DFT results

When a surface Si atom (bonded to 3 N, and to F of the adsorbate; 1.5 Å below the adsorbate-free surface's top heavy atom) beside reacted F2 (split into FH2N (with NH2 from the slab, with no bond to the surface) and F (on Si)) on β-Si3N4 (0001) with surface densities of 6.0 nm⁻² for NH2 and 6.0 nm⁻² for NH (coverage 0.67 per nm²) is calculated with r2SCAN+rVV10 (remark: other products may be lower), the length of the shortest silicon–nitrogen bond is 1.70 Å, the longest Si–N bond length is 1.72 Å and the interatomic distance of the Si-F bond (substrate to adsorbate) is 1.61 Å.